Calculations on Na2SrSe2 (space group P-3m1) with GGA-PBEsol yield a Raman shift of the strongest line above 50 cm⁻¹ of 130 cm^-1, a scattering efficiency S of the strongest band at Raman shifts above 50 cm⁻¹ of 87.1 10⁻⁹ per cm and steradian, a differential Raman cross-section per unit volume summed over all non-LO lines above 50 cm⁻¹ of 218.5 10⁻⁹ per cm and steradian, a strongest-peak-to-total Raman area ratio A$_{peak}$/A$_{total}$ of 40 % and a maximum phonon frequency ω$_{max}$ at the Gamma point (no NAC) of 191 cm^-1.